When La2CuO2 (I4/mmm) is calculated with SevenNet-l3i5 (machine-learned potential), the cell volume per atom is 22.8 Å³/atom.
We ran PET-MAD-S 1.6 (machine-learned potential) on Fr2BaSrF6 (Fm-3m) (-2% biaxial strain in the (111) plane) and found that its cell volume per atom is 24.0 Å³/atom.
We ran PBEsol on KBaSeBr (P4/mmm) and found that its arithmetic mean of the Voigt and Reuss shear moduli is 15.36 GPa, its isotropic Young's modulus in the Voigt–Reuss–Hill (VRH) scheme is 38.98 GPa, its elastic tensor component C11 is 52.99 GPa, its elastic tensor component C12 is 29.48 GPa and its elastic tensor component C13 is 7.78 GPa.
We ran r²SCAN on Ag2GaAlO4 (Pmma) and found that its frequency of the lowest Γ-point optical mode (negative values denote imaginary frequencies) is 38.71 cm-1.